{"compound": "F1 Se1 Y1", "space_group": "P4/nmm, #129", "system": "Cl_F, 1/16 substitution", "method": "HSE06", "remark": "doubtful: it includes the strain energy of another functional's geometry", "ΔE_sub [eV]": 3.32}
{"compound": "Ba2 P1", "space_group": "Cmce, #64", "system": "S_P, 1/8 substitution", "method": "SCAN+rVV10", "remark": "doubtful: it includes the strain energy of another functional's geometry", "ΔE_sub [eV]": -1.73}
{"compound": "Pt1 Si1 Zr1", "space_group": "P6₃mc, #186", "system": "Cu_Pt, 1/12 substitution", "method": "mBEEF", "remark": "doubtful: it includes the strain energy of another functional's geometry", "ΔE_sub [eV]": 1.94}
{"compound": "InGa3Se3S", "system": "Zn substituting for Ga (next to 1 In, 1 S and 2 Se) in a sheet, 1 in 12", "method": "HSE06", "ΔE_sub [eV]": 0.74}
{"compound": "Ag1 Ga1 Se4 Zn2", "space_group": "Pm, #6", "system": "P_Se (next to 1 Ga and 3 Zn), 1/16 substitution", "method": "PBEsol", "ΔE_sub [eV]": 0.87}
{"compound": "Cl3 Mo1 S1", "space_group": "P1̄, #2", "system": "O_Cl (site 2 of 3), 1/24 substitution", "method": "HSE06+D3(BJ)", "remark": "doubtful: it includes the strain energy of another functional's geometry", "ΔE_sub [eV]": -0.13}
{"compound": "MgCd5ZnTe7", "space_group": "R3m", "system": "S substituting for Te (site 5 of 7), 1 in 21", "method": "vdW-DF-C09", "remark": "doubtful: it includes the strain energy of another functional's geometry", "ΔE_sub [eV]": -0.92}
{"compound": "Ba5Co5O14", "space_group": "P-3m1", "system": "S substituting for O (site 1 of 3), 1 in 14", "method": "mBEEF", "remark": "doubtful: it includes the strain energy of another functional's geometry", "ΔE_sub [eV]": 2.06}
{"compound": "Ti₃C₂Si MAX phase", "system": "Ge_C, 1/16 substitution", "method": "TM", "remark": "doubtful: it includes the strain energy of another functional's geometry", "ΔE_sub [eV]": 3.93}
{"compound": "Mo1 Nb1 S3 Se1", "space_group": "P1, #1", "system": "Cl_Se, 1/6 substitution", "method": "PET-MAD-S 1.6 (machine-learned potential)", "remark": "doubtful: it includes the strain energy of another functional's geometry", "ΔE_sub [eV]": -1.01}
{"compound": "B2 Cs1 O6 Ta1", "space_group": "Pmn2₁, #31", "system": "P_O (site 1 of 4), 1/24 substitution", "method": "HSE06", "ΔE_sub [eV]": 6.47}
{"compound": "In4Al2P5As", "space_group": "Pmm2", "system": "Pb substituting for Al (site 1 of 2), 1 in 4", "method": "PBEsol", "ΔE_sub [eV]": 2.00}